defect stannite ZnGa2Se4 (I-42m) by r2SCAN meta-GGA => formation energy -0.76 eV per atom
trigonal PaGeMoO₆ (No. 163) by r2SCAN+U => formation energy -2.56 eV per atom
trigonal CsInBiH (No. 156) by r2SCAN+rVV10 => formation energy -0.36 eV per atom
hexagonal CeNbGe₃ (No. 194) by r2SCAN meta-GGA => formation energy -0.63 eV per atom
Y6Co2Ag (Immm) by r2SCAN meta-GGA => formation energy -0.10 eV per atom
monoclinic Zr₃NbBi (No. 12) by r2SCAN meta-GGA => formation energy -0.16 eV per atom
tetragonal SrGe₂P₂ (No. 105) by r2SCAN meta-GGA => formation energy -0.57 eV per atom
orthorhombic YRuB₄ (No. 55) by r2SCAN meta-GGA => formation energy -0.69 eV per atom
monoclinic YGaI₄ (No. 12) by r2SCAN+rVV10 => formation energy -1.15 eV per atom
orthorhombic Sc₃Mg₃In₂ (No. 38) by r2SCAN meta-GGA => formation energy -0.25 eV per atom
orthorhombic Ba₃Mg₃Zn₂ (No. 63) by r2SCAN meta-GGA => formation energy -0.04 eV per atom
orthorhombic Ta₄IrC₂ (No. 63) by r2SCAN meta-GGA => formation energy -0.65 eV per atom
tetragonal YCrMnSi₂ (No. 119) by r2SCAN meta-GGA => formation energy -0.61 eV per atom
La8RhPd2 (C2/m) by r2SCAN meta-GGA => formation energy -0.46 eV per atom
rhombohedral Mg₂RhCu₃ (No. 166) by r2SCAN meta-GGA => formation energy -0.22 eV per atom
orthorhombic Ag₂TeSe₄ (No. 55) by r2SCAN+rVV10 => formation energy 0.01 eV per atom
monoclinic Ba₂N₂I (No. 15) by r2SCAN+rVV10 => formation energy -1.25 eV per atom
rhombohedral LiBiSe₂ (No. 166) by r2SCAN meta-GGA => formation energy -0.82 eV per atom
monoclinic Eu₂UO₅ (No. 15) by r2SCAN meta-GGA => formation energy -3.51 eV per atom
Co2Ni4Zn (C2/m) by r2SCAN meta-GGA => formation energy -0.03 eV per atom
rhombohedral Fe₃ZnN (No. 166) by r2SCAN meta-GGA => formation energy -0.06 eV per atom
tetragonal VPd₆Ga (No. 123) by r2SCAN meta-GGA => formation energy -0.39 eV per atom
monoclinic Sr₆BiSb₂P (No. 14) by r2SCAN+rVV10 => formation energy -1.17 eV per atom
Mg2NiTa2O8 (C2/c) by r2SCAN+U => formation energy -2.88 eV per atom
cubic Yb₂Fe₂O₇ (No. 227) by r2SCAN+U => formation energy -2.39 eV per atom
orthorhombic Ni₄IrZn₃ (No. 51) by r2SCAN meta-GGA => formation energy -0.15 eV per atom
hilgardite-type Pb₂B₅O₉Br by r2SCAN meta-GGA => formation energy -2.29 eV per atom
cubic Os₃Be₁₇ (No. 204) by r2SCAN meta-GGA => formation energy -0.29 eV per atom
BaAl2Si2O8 (P-3m1) by r2SCAN meta-GGA => formation energy -3.26 eV per atom [experimental value: BaAl2Si2O8 (phase not stated): formation enthalpy = -4222.1 kJ/mol (298 K)]
tetragonal La₂Zn₂Sn (No. 127) by r2SCAN meta-GGA => formation energy -0.56 eV per atom
orthorhombic CeFe₂GeN (No. 63) by r2SCAN meta-GGA => formation energy -0.70 eV per atom
rhombohedral Pu₂SeCl₂ (No. 166) by r2SCAN+rVV10 => formation energy -2.10 eV per atom